DFT results

formula, space group, method, formation enthalpy [eV per atom]
Cu2AsF, P21, r2SCAN+rVV10, -0.72
tetragonal MgO₆Os₂, P4₂/mnm, r²SCAN, -1.58
cubic Hf₂N₄Ti, Fd-3m, r²SCAN, -1.71
monoclinic O₂ScZn, P2/m, r²SCAN, -2.58